Y3ScO6 [R-3]
functional: HSE06
net magnetic moment μ: 0.00 μ_B/atom

In₂Cs₃As₃ [C2/m]
functional: r²SCAN+rVV10
net magnetic moment μ: 0.00 μ_B/atom